r²SCAN+rVV10 gives AlSb in Pbam an E$_{form}$ of -0.2 eV per atom. Measurements on AlSb (sphalerite, F-43m) find a formation enthalpy of -0.2697 eV/atom (298 K, extrapolated from 800 K with constant ΔCp, solid-electrolyte emf).
HSE gives Ba1 Li2 O4 in C2/c an E$_{form}$ of -1.6 eV per atom.
r²SCAN gives Ba1 Ga1 O3 Sc1 Sn1 Sr1 in P4/nmm an E$_{form}$ of -2.4 eV per atom.
r²SCAN gives B4 Mo1 Os1 in Pmm2 an E$_{form}$ of -0.3 eV per atom.
r²SCAN predicts that SrH2Te2O8 in P21/c has an E$_{form}$ of -1.4 eV per atom.
r²SCAN+rVV10 predicts that Ag1 Al1 B4 Cd4 F26 in P-1 has an E$_{form}$ of -2.8 eV per atom.
r²SCAN predicts that Al3O3N in R-3m has an E$_{form}$ of -2.8 eV per atom.
r²SCAN predicts that B6 O10 Sr1 in P2$_{1}$ has an E$_{form}$ of -2.7 eV per atom.